Calculated properties

According to LAK, PdPb4 [Ccce] (remark: doubtful: it includes the strain energy of another functional's geometry) has a formation energy from the elements of -0.04 eV atom⁻¹.

At the rev-vdW-DF2 level, a two-dimensional (2D) nanosheet of WTe2 (2L, θ = 180°, Te atop W) shows an a-axis length of 3.547 Å, a mean NN distance of 2.742 Å, a z_max − z_min of the atomic positions of 10.72 Å and a vertical separation of the two layer centers of 7.074 Å.

At the DFT (PBEsol) level, Ni3Sn2Sb2 [Cm] shows a density of states within about 0.4 eV of the Fermi energy of 0.426 states/eV per atom.

According to HSEsol, a two-dimensional (2D) nanosheet of GeScSbSe4 (double layer, interlayer rotation 180°, Se–Se eclipsed across the interface) (remark: doubtful: the step to a band edge, which was taken from another method's bands, may not hold here) has an ionization potential of 5.04 eV.